Q: What does detailed balance with unit sticking on rev-vdW-DF2 give for AlF3 adsorbed on Mo(110) (remark: this method missed its lab check on binding energies)?
A: The log10 of the desorption rate constant in s⁻¹ at 200 °C is -3.6, the log10 of the desorption rate constant in s⁻¹ at 300 °C is -0.2 and the log10 of the desorption rate constant in s⁻¹ at 400 °C is 2.2.

Task: estimate the detailed balance with unit sticking on rev-vdW-DF2 result for MoOI3 adsorbed on Si-terminated hexagonal MoSi2(10-11) (remark: this method missed its lab check on binding energies; the surface itself rearranges).
Answer: log10 of the desorption rate constant in s⁻¹ at 200 °C -19.3, log10 of the desorption rate constant in s⁻¹ at 300 °C -12.6 and log10 of the desorption rate constant in s⁻¹ at 400 °C -7.9